Computed values

## Si(111), with one H on each top Si atom, etch step (*Si)3SiF + H2O(g) → (*Si)2SiF(OH) + *SiH (H2O breaking the Si-Si back bond), 1.15 nm² cell
rev-vdW-DF2//r2SCAN+rVV10 results
remark: r2SCAN+rVV10 missed its lab check on barriers
E(TS) − E(adsorbed state): 1.65 eV
TS energy relative to separated reactants: 1.46 eV
reverse activation energy: 1.61 eV

## hydroxylated (101) face of α-cristobalite (SiO<sub>2</sub>) bearing 4.9 Q³ silanols per nm², etch step (*O)Si(OH)3 + H2O(g) → *OH + Si(OH)4(g) (H2O breaking the last Si-O back bond, with a neighbouring group of the surface as the proton's relay; once the site has reacted with 2 H2O), lateral cell size: 1.63 nm²
rev-vdW-DF2//r2SCAN+rVV10 results
remark: r2SCAN+rVV10 missed its lab check on barriers
E<sub>act</sub> (adsorbed reactants → TS): 1.51 eV
barrier height relative to the separated reactants: 0.80 eV
activation energy of the reverse reaction starting from the adsorbed products: 1.24 eV